Simulation summary

NaTaN2 [P41212]
functional: r2SCAN
bulk modulus: 73 GPa

As₃₁In₃₁MnSe [#8]
functional: r2SCAN+rVV10
net magnetic moment: 0.00 μB/atom

CdP₄Si₂Zn [#82]
functional: r2SCAN
shear modulus: 50 GPa
Young's modulus: 126 GPa

half-Heusler TiPtSn [F-43m]
functional: r2SCAN
bulk modulus: 151 GPa

Cs₂O₃Pb [#63]
functional: HSEsol
volume: 21.6 Å³/atom

C₁₄Ge₂Hf₂₁HgSb₁₂ [#148]
functional: r2SCAN
density: 8.82 g/cm³
cohesive energy: 6.35 eV/atom
states at Fermi level: 0.162 per eV per atom

Cr₆O₂₅Sb₈ [#2]
functional: r2SCAN+U
density: 5.84 g/cm³
energy above competing phases: 40 meV/atom

AlCoPt₂ [#123]
functional: r2SCAN
shear modulus: 97 GPa
Young's modulus: 253 GPa

AsCo₁₆Si₁₅ [#146]
functional: r2SCAN
formation energy: -0.31 eV/atom

Cu₁₆Hg₈PoSi₇Te₃₂ [#111]
functional: r2SCAN
formation energy: -0.13 eV/atom

Cu2SeS [Pna21], (100) surface
functional: r2SCAN
work function: 5.86 eV

TaFeCo [Imma], (101) surface
functional: r2SCAN
surface energy: 2.91 J/m2

BeCdS₂ [#122], P_{S} defect
functional: the study of a defect (r2SCAN+rVV10, along one configuration coordinate)
room-temperature width of the acceptor's emission band: 0.36 eV
defect's Huang-Rhys factor: 8.5

SbTe₂₆Tm₁₆ [#5]
functional: r2SCAN+rVV10
remark: 4f moments left out
net magnetic moment: 0.00 μB/atom

Li5Ba6Cu5MgGe4Si2S24 [P1]
functional: r2SCAN
bulk modulus: 48 GPa

As₄Na₆O₁₆Zn₃ [#1]
functional: a learned potential, on a structure that the potential relaxed and DFT didn't
volume by a learned potential, on a structure that it relaxed and DFT didn't: 14.50 Å³ per atom
formation energy by a learned potential, on a structure that it relaxed and DFT didn't: -1.865 eV per atom
energy above rivals by a learned potential, on a structure that it relaxed and DFT didn't: 20 meV per atom

CaFe₃O₁₂Ti₄ [#204]
functional: r2SCAN+U
remark: the magnetic order is undecided
net magnetic moment: 0.60 μB/atom

Ba2LaO3 [Immm]
functional: r2SCAN
density: 6.53 g/cm³
energy above competing phases: 60 meV/atom
cohesive energy: 5.62 eV/atom
states at Fermi level: 0.27 per eV per atom

Bi₆Rh [#166]
functional: r2SCAN+rVV10
density: 10.29 g/cm³
energy above competing phases: 98 meV/atom
cohesive energy: 3.02 eV/atom
states at Fermi level: 0.34 per eV per atom

As₂MgO₆ [#15]
functional: r2SCAN
volume: 12.8 Å³/atom

gunningite (ZnSO₄·H₂O)
functional: r2SCAN
hole self-trapping energy: 0.78 eV
depth of the self-trapped hole's level: 2.21 eV

Ga₃MgP₅Sn [#1]
functional: r2SCAN
formation energy: -0.46 eV/atom

rubidium perchlorate (RbClO₄) [#164]
functional: r2SCAN+rVV10
density: 2.57 g/cm³
energy above competing phases: 89 meV/atom
cohesive energy: 2.94 eV/atom
experiment: RbClO4 (Pnma): density 3.01 g/cm³

HgO₇Zn₆ [#4]
functional: r2SCAN+rVV10
volume: 12.3 Å³/atom

CuNiPt₂ [#166]
functional: r2SCAN
net magnetic moment: 0.33 μB/atom

Al₂GaN₃ [#36]
functional: r2SCAN
bulk modulus: 206 GPa

antiperovskite Ca3BiN [Pm-3m], (110) surface
functional: r2SCAN
surface energy: 0.99 J/m2

HfPbS₃ [#62]
functional: r2SCAN
shear modulus: 21 GPa
Young's modulus: 51 GPa

CdTe₄Zn₃ [#121]
functional: r2SCAN+rVV10
shear modulus: 21 GPa
Young's modulus: 56 GPa

BeO₁₄Pb₄Si₄Zn [#81]
functional: r2SCAN
density: 6.34 g/cm³
energy above competing phases: 19 meV/atom
cohesive energy: 5.47 eV/atom

Ca3Ga2Hf2SiO12 [I41/acd]
functional: r2SCAN
formation energy: -3.22 eV/atom

CaMg2Ni9 [R-3m]
functional: r2SCAN
volume: 13.1 Å³/atom